Simulation summary

formula; system; functional; remark; result
pristine Pd(111); "surface Pd atom (bonded to 9 Pd, and to O of the adsorbate; level with the adsorbate-free surface's top heavy atom) beside intact adsorbed acetylacetone (enol), surface coverage 0.95 nm⁻²"; r2SCAN on r2SCAN+rVV10 geometries; -; "Bader charge on Pd in the ground state 0.14 e; Bader charge on core-ionised Pd, counting the hole's positive charge 0.28 e"
amorphous mixed oxide of indium, gallium and zinc in the atomic proportions 3:1:2; "Zn atom (bonded to 4 O; 3.90 Å from the defect) at interstitial H (charge +1; as a hydroxyl; nearest metals In at 2.4 Å, In at 2.4 Å, Ga at 2.4 Å, Zn at 2.6 Å and Zn at 3.2 Å)"; HSE06 on r2SCAN geometries; "such values missed their lab check; a learned potential made the glass"; ⁶⁷Zn quadrupolar coupling constant C_Q 19.5 MHz